According to HSE06 on r2SCAN+rVV10 geometries, a free-standing (001) film of 3 cation layers cut from polar orthorhombic (Pca21) ZrO2 (polar axis c, 1×2 cell, with 1 × (O²⁻ added on the positive face and O²⁻ taken off on the negative face) per 53 Å² cell) (remark: not checked against measurements; it may have no barrier to the lower form; only metastable; the k-mesh can miss a band edge) has an ionisation energy (polarization's positive face) of 8.59 eV, an ionisation energy (polarization's negative face) of 7.82 eV, an electron affinity (polarization's positive face) of 4.14 eV, an electron affinity (polarization's negative face) of 3.38 eV and a computed band gap (counting any surface states) of 4.45 eV. According to r2SCAN+rVV10, a free-standing (010) film of 8 cation layers cut from polar orthorhombic (Pca21) Hf0.5Zr0.5O2 (polar axis c, Hf and Zr in alternate planes, in-plane lattice relaxed, with areas as cut, bare) (remark: the same calculation in HSE06 missed its lab check; the k-mesh can miss a band edge) has an ionisation energy (from the bulk band edge, mean of both faces) of 7.74 eV.